DFT results

Crystal, Symmetry, System, Theory, Remark, Result
MgHgZnSe3, P63mc, at 6 GPa, HSE06, -, lattice constant a 4.069 Å; density 6.086 g/cm³; mean distance to the nearest neighbour 2.467 Å; mean distance from the Hg site to its 4 nearest neighbours 2.574 Å
Cr₂VTa₅, I4/mmm, -, HSEsol, -, volume 15.5 Å³/atom
ZnAg₂SiSSe₃, Cm, using the Ag₂CdSiSSe₃ cell parameters, PBEsol, -, bulk modulus 47 GPa
Au₃CuAg₂, P3m1, -, PET-MAD-S 1.6 (machine-learned potential), -, lowest optical phonon at the zone centre (negative if imaginary) 26.68 cm⁻¹
MoNbTe₄, Amm2, "+1.6% uniaxial deformation along [100], cell otherwise fixed", OFR2, -, density of states within about 0.2 eV of the Fermi level 0.577 states/eV per atom
Cs5KBi2, P-6m2, -, SevenNet-0 (machine-learned potential), -, formation energy -0.37 eV/atom
Bi3S3O2, I4/mmm, at 3 GPa, GW (G0W0@HSE06), -, calculated band gap 0.82 eV
ordered SrSn₀.₅Ge₀.₅P₂, I4̄, -, PBEsol, without LO-TO splitting, highest zone-center phonon 374 cm-1
IrYGe₂, Cmcm, P = 9 GPa, r2SCAN, -, volume 18.1 Å³/atom
RbCs₃OI₂, Immm, -, PBEsol, -, formation energy -1.45 eV/atom
TaBa₂O₄, I4/mmm, +1.6% [001] uniaxial strain, HSE06, -, calculated band gap 0.00 eV
ZnCdMgTe₃, P6₃mc, -, SCAN+rVV10, -, volume 31.9 Å³/atom